Simulation summary

* Ga4SiO8 (#12): DFT-LDA (remark: doubtful: it includes the strain energy of another functional's geometry) enthalpy of formation -2.42 eV/atom
* Rb2ZrCl2I4 (C2/m): r2SCAN+SOC cell volume per atom 38.8 Å³ per atom
* ZnPtMg4Ge2 (#187): r2SCAN+SOC density of electronic states g(E) within roughly 0.2 eV on either side of the Fermi level 0.377 states/eV per atom
* GaPtZrLi (#216), (001)-plane biaxial strain: +3%: HSE theoretical lowest direct bandgap 2.154 eV